DFT results

## Cr3Se4 (R-3)
rSCAN results
remark: doubtful: it includes the strain energy of another functional's geometry
E_f: -0.40 eV atom⁻¹